ScHfTi2Sb2(1 0 0) (I4mm), d_slab = 9.9 Å by HSE → electron work function 3.8 eV
Sc2SbTe(11-20) (R-3m), d_slab = 8.2 Å by HISS → electron work function 3.6 eV
Fe2CoNi2(10-11) (R-3m), d_slab = 4.3 Å by GGA-PBEsol → electron work function 4.9 eV
LaHfAu2Ga2(11-20) (P-6m2), d_slab = 4.4 Å by GGA-PBEsol → electron work function 4.2 eV
VMoFe2(1 1 0) (P4/mmm), d_slab = 5.8 Å by SCAN+rVV10 (remark: doubtful) → electron work function 4.6 eV
HfWN(11-20) (P3m1), d_slab = 7.8 Å by GGA-PBEsol → electron work function 3.5 eV
Sr2ZnGeN(0 1 0) (P21/m), d_slab = 7.5 Å by r²SCAN → electron work function 2.8 eV
HfBiTe (R-3m), 2D form, 2L by rev-vdW-DF2 → electron work function 5.0 eV